[ωB97M-V/SMD//B3LYP-D4] third transition state in the aqueous cleavage of the Ge-O bond of Ge(OH)F2-OSiH3 (a cluster model of SiGe's oxide) by H2O2 (keeping its O-O bond), 3 further explicit waters, etchant at 1 mol/L, associative path; at this point: Ge-O forms: Wiberg bond index of the Ge–O bond to the leaving group = 0.68, IAO-derived charge of the germanium center = 1.79 e, IAO-derived partial atomic charge on the O being displaced = -0.98 e, Wiberg bond index of the forming Ge–O bond = 0.07
[ωB97M-V/SMD//B3LYP-D4] the second transition state in the aqueous cleavage of the Ge-O bond of Ge(OH)3-OSiH3 (a cluster model of SiGe's oxide) by HF2⁻, 4 further explicit waters, etchant at 1 mol/L, associative path; at this point: Ge-O breaks and H transfer: Wiberg bond index of the Ge–O bond to the leaving group = 0.27, IAO-derived charge of the germanium center = 1.76 e, IAO-derived partial atomic charge on the O being displaced = -0.88 e
[ωB97M-V/SMD//B3LYP-D4] second transition state in the aqueous cleavage of the Ge-O bond of Ge(OH)F2-OSiH3 (a cluster model of SiGe's oxide) by HCl, 3 further explicit waters, etchant at 1 mol/L, its parts already together, associative path; at this point: Ge-O forms and H transfer: Wiberg bond index of the Ge–O bond to the leaving group = 0.70, IAO-derived charge of the germanium center = 1.66 e, IAO-derived partial atomic charge on the O being displaced = -0.98 e
[ωB97M-V/SMD//B3LYP-D4] the third transition state in the aqueous cleavage of the Ge-O bond of GeF3-OSi(OH)3 (a cluster model of a silicate of Ge) by acid hydrolysis with H3O⁺, 3 further explicit waters, etchant at 1 mol/L, associative path; at this point: H transfer: Wiberg bond index of the Ge–O bond to the leaving group = 0.46, IAO-derived charge of the germanium center = 1.85 e, IAO-derived partial atomic charge on the O being displaced = -0.88 e
[ωB97M-V/SMD//B3LYP-D4] the first transition state in the aqueous cleavage of the Ge-O bond of Ge(OH)F2-OSiH3 (a cluster model of SiGe's oxide) by acid hydrolysis with H3O⁺, 3 further explicit waters, etchant at 1 mol/L, associative path; at this point: Ge-O forms: Wiberg bond index of the Ge–O bond to the leaving group = 0.75, IAO-derived charge of the germanium center = 1.91 e, IAO-derived partial atomic charge on the O being displaced = -0.95 e, Wiberg bond index of the forming Ge–O bond = 0.07
[ωB97M-V/SMD//B3LYP-D4] TS1 for Ge–O cleavage by HCl in the GeO2 cluster model Ge(OGeH3)2(OH)-OGeH3 in aqueous solution, 3 further explicit waters, etchant at 1 mol/L, its parts already together, associative path; at this point: Ge-Cl forms and H transfer: Wiberg bond index of the Ge–O bond to the leaving group = 0.73, IAO-derived charge of the germanium center = 1.62 e, IAO-derived partial atomic charge on the O being displaced = -0.91 e, Wiberg bond index of the forming Ge–Cl bond = 0.43
[ωB97M-V/SMD//B3LYP-D4] the third transition state in the aqueous cleavage of the Ge-O bond of Ge(OH)3-OGe(OH)3 (a cluster model of GeO2) by H3PO4, 2 further explicit waters, etchant at 1 mol/L, associative path; at this point: Ge-O breaks: Wiberg bond index of the Ge–O bond to the leaving group = 0.13, IAO-derived charge of the germanium center = 1.79 e, IAO-derived partial atomic charge on the O being displaced = -0.84 e